Computed values

* zinc tetracyanonickelate (ZnNi(CN)4) in P42/mcm: r2SCAN meta-GGA total magnetic moment per atom 0.00 μ_B/atom
* ThCeO4 in P4/mmm: r2SCAN meta-GGA total magnetic moment per atom 0.00 μ_B/atom
* antimony trioxide (Sb2O3) in Ama2: r2SCAN meta-GGA total magnetic moment per atom 0.00 μ_B/atom
* lithium hexafluoroarsenate (LiAsF6) in Fm-3m: r2SCAN+rVV10 total magnetic moment per atom 0.00 μ_B/atom